Mn3Ir4 in I4/mmm; r²SCAN; volumetric mass density 16.19 g/cc; energy above the convex hull of competing phases 21 meV atom⁻¹; cohesive energy of the solid 5.84 eV/atom; N(E_F) 0.63 per eV per atom
Be11C4N2 in C2/m; r2SCAN+rVV10; volumetric mass density 2.34 g/cc; cohesive energy of the solid 5.43 eV/atom